DFT results

According to r2SCAN, HfWCu (#129) has a calculated E_gap of 0.0 eV.

According to r2SCAN, HfPtGe2 (#129) (with the lattice vectors of HfCoGe2) has a calculated E_gap of 0.0 eV.

According to DD-RSH-CAM, Li2H4O2BrI (#25) ([001] axis strained uniaxially by +1%) has a calculated E_gap of 6.4 eV.

According to rSCAN, BiScO3 (#161) has a calculated E_gap of 3.5 eV.

At the HSE06 level, NaPbSb (#129) shows a calculated E_gap of 0.0 eV.

At the HISS level, Cu2ZnBr4 (#111) (at a pressure of 3 GPa) shows a calculated E_gap of 3.5 eV.

At the PBEsol level, Nb4Mo (#87) (ε_biax = +1% in the (001) plane) shows a calculated E_gap of 0.0 eV.

At the r2SCAN level, NaAgHgGeSSe3 (#1) (ε_biax = +2% in the (010) plane, all other strains zero) shows a calculated E_gap of 0.5 eV.

At the HSE06 level, TaNbPt2Au8 (#12) (with the lattice vectors of TaNbPt2Pd8) shows a calculated E_gap of 0.0 eV.

According to M06-SX, ordered Au2Te0.5Se0.5 (#99) has a calculated E_gap of 0.4 eV.

At the evGW@r²SCAN level, BaBi2S3O3 (#8) shows a calculated E_gap of 1.8 eV.

At the HSE06 level, ordered Hf1.5Zr0.5Rh (#123) (with the lattice vectors of Hf3TaRh2) shows a calculated E_gap of 0.0 eV.